Simulation summary

Nb4Ta26CsS4 in Fmmm; DFT-r2SCAN; formation energy -0.25 eV atom⁻¹
SnHgAg2Te4 in Pmn2_1; r2SCAN+rVV10; formation energy -0.14 eV atom⁻¹
TiAg2Cs2Te4 in P4_2/mcm; r2SCAN+rVV10; formation energy -0.87 eV atom⁻¹
CdLi2GeS4 in Pmn2_1; HSE06+D3; formation energy -1.00 eV atom⁻¹
Mo4Ta2Hf26C19N13 in P4/mmm; DFT-r2SCAN; formation energy -1.31 eV atom⁻¹
NiBe11Se12 in Fdd2; HSEsol; formation energy -0.46 eV atom⁻¹
Zr2PdAsTe2 in R3m; DFT-r2SCAN; formation energy -0.88 eV atom⁻¹
SnTi4MnO12 in Cmmm; r2SCAN+U; formation energy -2.80 eV atom⁻¹
strontium orthoborate in R-3c; DFT-PBEsol; formation energy -2.93 eV atom⁻¹
BiInTi2 in P4/nmm; DFT-r2SCAN; formation energy -0.04 eV atom⁻¹
K6AgPt2HS4O12Cl4 in P1; DFT-r2SCAN; formation energy -1.56 eV atom⁻¹
SnCd8Ag15Ge8BSe31 in P1; HSEsol; formation energy -0.32 eV atom⁻¹